{"formula": "Ca-Pt-Al compound CaPtAl", "sg": "No. 57", "case": "(0 1 0)-oriented surface, 15.1 Å film", "xc": "r2SCAN+SOC", "density of states within about 0.2 eV of the Fermi level [states/eV per atom]": 0.348}
{"formula": "Y-Pt-Cu compound YPt₂Cu", "sg": "No. 139", "case": "(1 0 0)-oriented surface, 8.2 Å film", "xc": "r2SCAN+SOC", "density of states within about 0.2 eV of the Fermi level [states/eV per atom]": 0.421}
{"formula": "In₂SbSe", "sg": "No. 123", "xc": "PBEsol", "density of states within about 0.2 eV of the Fermi level [states/eV per atom]": 0.326, "mean Fermi velocity [10⁵ m/s]": 9.592}
{"formula": "Y-Hf-Cu compound YHfCu₄", "sg": "No. 123", "case": "(1 1 0)-oriented surface, 9.4 Å film", "xc": "r2SCAN+SOC", "density of states within about 0.2 eV of the Fermi level [states/eV per atom]": 0.596}
{"formula": "AlTiSiN", "sg": "P63mc", "case": "(11-20) surface, 5.7 Å film", "xc": "r2SCAN", "remark": "doubtful: the cells may differ in a second way, such as a distortion that only some of them made, so their differences needn't come from the stated change", "density of states within about 0.2 eV of the Fermi level [states/eV per atom]": 0.377}
{"formula": "Hf-Zr-Sn compound HfZrSn", "sg": "No. 129", "case": "(1 0 0)-oriented surface, 10.2 Å film", "xc": "r2SCAN+rVV10", "density of states within about 0.2 eV of the Fermi level [states/eV per atom]": 1.091}
{"formula": "hafnium manganese germanide Hf₂Mn₃Ge", "sg": "No. 194", "case": "(101̄0)-oriented surface, 12.8 Å film", "xc": "PBEsol", "density of states within about 0.2 eV of the Fermi level [states/eV per atom]": 1.056, "spin polarisation near the Fermi level [%]": 24.24, "largest spin moment on one atom [μB]": 3.172}
{"formula": "Ti2CoPd", "sg": "P4/mmm", "xc": "LDA", "density of states within about 0.2 eV of the Fermi level [states/eV per atom]": 1.451, "mean Fermi velocity [10⁵ m/s]": 2.124, "largest spin moment on one atom [μB]": 0.000}
{"formula": "Sr-Sc-Sn compound SrScSn", "sg": "No. 129", "xc": "PBEsol", "density of states within about 0.2 eV of the Fermi level [states/eV per atom]": 1.365, "shear modulus (Hill average) [GPa]": 20.94, "Young's modulus (Hill average) [GPa]": 53.58, "elastic constant C11 [GPa]": 75.52, "elastic constant C12 [GPa]": 11.75, "elastic constant C13 [GPa]": 33.25}
{"formula": "strontium palladium gold arsenide SrPdAuAs₂", "case": "slab model of the (100) surface, about 9 Å thick (on the ordered crystal's own axes)", "xc": "PBEsol", "density of states within about 0.2 eV of the Fermi level [states/eV per atom]": 0.406}
{"formula": "Ca-Mg-Cu compound CaMg₅Cu₂", "sg": "No. 71", "case": "(0 1 0)-oriented surface, 12.3 Å film", "xc": "r2SCAN+rVV10", "remark": "doubtful", "density of states within about 0.2 eV of the Fermi level [states/eV per atom]": 0.574}
{"formula": "La-Pd-Ag compound La₃Pd₂Ag", "sg": "No. 167", "case": "(112̄0)-oriented surface, 3.8 Å film", "xc": "vdW-DF2", "remark": "doubtful: the cell's symmetry or starting geometry may have kept it from a lower structure", "density of states within about 0.2 eV of the Fermi level [states/eV per atom]": 1.040}
{"formula": "Co-Pt-Pd compound Co₃PtPd₂", "case": "slab model of the (100) surface, about 11 Å thick (on the ordered crystal's own axes), with Ni for the outermost Pd", "xc": "PBEsol", "density of states within about 0.2 eV of the Fermi level [states/eV per atom]": 1.186, "spin polarisation near the Fermi level [%]": -72.45, "largest spin moment on one atom [μB]": 1.940}
{"formula": "Fe6Ga2Al", "sg": "C2/m", "case": "(100) surface, 5.9 Å film", "xc": "HSE06", "density of states within about 0.2 eV of the Fermi level [states/eV per atom]": 0.251, "spin polarisation near the Fermi level [%]": -12.27, "largest spin moment on one atom [μB]": 3.287}
{"formula": "Co-Cu-Al compound Co₂Cu₂Al", "sg": "No. 139", "case": "(0 0 1)-oriented surface, 21.3 Å film", "xc": "BEEF-vdW", "density of states within about 0.2 eV of the Fermi level [states/eV per atom]": 1.026, "spin polarisation near the Fermi level [%]": -64.34, "largest spin moment on one atom [μB]": 0.814}
{"formula": "Cr-Mn compound Cr₂Mn", "sg": "No. 164", "case": "(0001)-oriented surface, 12.2 Å film", "xc": "r2SCAN", "remark": "doubtful", "density of states within about 0.2 eV of the Fermi level [states/eV per atom]": 1.150}